DFT results

When ScHf₂Sn (Cmcm) is calculated with DFT-r2SCAN, the interband part of Im ε(ω) at a photon energy of 0.5 eV is 32, the interband part of Im ε(ω) at a photon energy of 0.75 eV is 38, the interband part of Im ε(ω) at a photon energy of 1 eV is 33, the interband part of Im ε(ω) at a photon energy of 1.25 eV is 30, the interband part of Im ε(ω) at a photon energy of 1.5 eV is 28 and the interband part of Im ε(ω) at a photon energy of 2 eV is 22.